{"formula": "TaV5N6", "sg": "P-62m", "xc": "PET-OMAD-S (machine-learned potential)", "K0 [GPa]": 313}
{"formula": "lithium trisulfide", "sg": "Cmc2_1, orthorhombic", "xc": "MACE-MPA-0 (machine-learned potential)", "K0 [GPa]": 18}
{"formula": "Ba4Mg2In2SiGe3", "sg": "Fmm2, orthorhombic", "xc": "PET-MAD-S 1.6 (machine-learned potential)", "K0 [GPa]": 38}
{"formula": "GeHf2O6", "sg": "C2", "xc": "MACE-MPA-0 (machine-learned potential)", "K0 [GPa]": 58}
{"formula": "CoPdGeSi", "sg": "P4mm, tetragonal", "xc": "MACE-MPA-0 (machine-learned potential)", "K0 [GPa]": 147}
{"formula": "silicon", "measured": "bulk modulus 102 GPa (diamond structure, single crystal)", "xc": "DFT (PBEsol)", "K0 [GPa]": 94}
{"formula": "MgIn2SnN4", "sg": "Pm, monoclinic", "xc": "DFT (PBEsol)", "K0 [GPa]": 130}
{"formula": "Ba2PtAuAs2", "sg": "P-6m2, hexagonal", "xc": "DFT (PBE)", "K0 [GPa]": 58}
{"formula": "TiMoN", "sg": "I-4m2", "xc": "PET-OMAD-S (machine-learned potential)", "K0 [GPa]": 221}
{"formula": "TaNbP2", "sg": "Pc", "xc": "DFT (PBEsol)", "K0 [GPa]": 210}